{"compound": "Ac2HfN2S2", "space_group": "I4/mmm", "method": "revTPSS", "calculated bandgap [eV]": 0.98}
{"compound": "C17H10N5O8S4", "space_group": "P-1", "method": "HSE06+D3(BJ)", "calculated bandgap [eV]": 1.03}